Q: What does PET-OMAD-S (machine-learned potential) give for cubic Sc-Ni compound ScNi5 (space group F-43m, No. 216) (+1.6% isotropic strain within the (111) plane)?
A: The energy relative to the unstrained cell is 6.044 meV/atom and the mean in-plane stress, positive in tension is 4.900 GPa.

Task: estimate the HSE06+D3(BJ) result for trigonal hafnium platinum selenide (Hf3PtSe8) (space group P-3m1, No. 164) (-0.8% isotropic strain within the (0001) plane).
Answer: volume 22.6 Å³/atom

Task: estimate the MACE-MPA-0 (machine-learned potential) result for LiZn2InO4 (space group I-42m).
Answer: shear modulus (Hill average) 33.54 GPa, Young's modulus (Hill average) 89.45 GPa, elastic constant C11 108.7 GPa, elastic constant C12 79.38 GPa, elastic constant C13 78.13 GPa and elastic constant C33 117.9 GPa

Q: What does DFT-PBEsol give for rhombohedral rubidium iridium fluoride (RbIrF6) (space group R-3m, No. 166)?
A: The magnetic moment is 0.25 μB/atom.

Task: estimate the DFT-r2SCAN result for orthorhombic barium lead hafnium oxide (BaPbHf2O6) (space group Imm2, No. 44).
Answer: shear modulus (Hill average) 89.78 GPa, Young's modulus (Hill average) 227.0 GPa, Poisson's ratio (Hill average) 0.264, longitudinal speed of sound in a polycrystal 5.502 km/s and transverse speed of sound in a polycrystal 3.115 km/s

Q: What does DFT-r2SCAN give for monoclinic YNa2SbTe4 (space group P2/m, No. 10)?
A: The mean distance from the Na site to its 6 nearest neighbours is 3.253 Å.

Task: estimate the DFT-PBEsol result for tetragonal Al3Si2N3O4 (space group I-4m2, No. 119).
Answer: lowest optical phonon at the zone centre (negative if imaginary) -382.6 cm⁻¹

Q: What does DFT-PBEsol give for monoclinic RbHS (space group P21/m, No. 11) (-1.5% isotropic strain within the (010) plane)?
A: The static dielectric constant is 6.7.

Task: estimate the SCAN+rVV10 result for hexagonal Ti-Pd-In compound TiPdIn (space group P63/mmc, No. 194).
Answer: density of states within about 0.2 eV of the Fermi level 0.657 states/eV per atom

Q: What does HISS give for triclinic Bi2Sn2Zn2PAs (space group P1, No. 1)?
A: The volume is 28.3 Å³/atom.

Task: estimate the SevenNet-0 (machine-learned potential) result for Fe4ZrSi3 (space group P4/mmm) (remark: without LO-TO splitting).
Answer: highest zone-center phonon 391 cm-1

Q: What does DFT-r2SCAN give for orthorhombic tantalum zirconium molybdenum phosphide (TaZrMo2P4) (space group Amm2, No. 38)?
A: The theoretical band gap is 0.00 eV.

Task: estimate the DFT-r2SCAN result for tetragonal calcium antimonide (Ca2Sb) (space group P4/nmm, No. 129) (remark: doubtful).
Answer: resistivity at 300 K 147.3 μΩ cm

Task: estimate the DFT-HSE06 result for tetragonal tin carbide (SnC) (space group P42/mnm, No. 136) (remark: doubtful: the pseudopotential, basis or grid may have caused an error).
Answer: theoretical band gap 2.57 eV

Task: estimate the TASK result for monoclinic indium tin selenide (In2SnSe4) (space group C2/m, No. 12).
Answer: theoretical smallest direct gap 1.044 eV

Task: estimate the DFT-PBEsol result for tetragonal silver thallium sulfide (AgTlS2) (space group P-4m2, No. 115).
Answer: formation energy -0.15 eV/atom